Simulation summary

Crystal  Method  Remark  Standard deviation over sites beside voids of the energy as two hydroxyls minus that as the intact molecule [eV]
single H₂O (molecular or dissociated into 2 OH) in a-InGaO (In:Ga = 3:1)  HSE06  a learned potential made the glass; not checked against measurements, and a related check on crystals missed  0.40